DFT results

crystal & functional & remark & result \\
\hline
reaction CN* → C* + N* on Ru/Si-terminated CsCl-type RuSi(110) & RPBE//rev-vdW-DF2 & not checked against measurements & reaction energy (each species adsorbed separately) 0.87 eV \\
the gas-phase dissociative electron attachment e⁻ + ZrO(OH)2 → ZrO(OH) + OH⁻ & PBE0-D3(BJ)//ωB97X-D3(BJ) & not checked against measurements & thermochemical threshold energy at 0 K 3.50 eV \\